{"compound": "4H-carborundum", "system": "aluminum–oxygen defect pair (Al_Si–O_C)", "method": "DFT-r2SCAN", "E_rel (lowest found at r = 3.61 Å, q = +1, zero at the nearest pair) [eV]": 1.01}
{"compound": "monoclinic hafnium(IV) oxide", "system": "tantalum–zirconium defect pair (Ta_Hf–Zr_Hf)", "method": "DFT-r2SCAN", "E_rel (lowest found at r = 4.54 Å, q = +1, zero at the nearest pair) [eV]": 0.01}